First-principles data

Formula; Space group; System; Method; Remark; ¹⁷O quadrupolar coupling constant CQ [MHz]; Voronoi spin population of the atom [electrons]
polar orthorhombic HfO2; #29; tantalum-hydrogen pair (Ta_Hf–H_i), charge -1, spin 1/2, about C1 symmetry, nucleus: O with 3 Hf at 2.05 to 2.14 Å and 1 Ta at 2.73 Å, 2.73 Å from the atom with the most spin; r2SCAN on HSE06 geometries; the electron may be partly the host's own; -1.22; 0.011
alpha-Al2O3; -; hafnium-vacancy pair (Hf_Al–v_O), charge -1, spin 1, about C1 symmetry, nucleus: O with 4 Al at 1.86 to 1.96 Å, 3.44 Å from the atom with the most spin; r2SCAN on HSE06 geometries; the ground state is unsure; 1.98; 0.037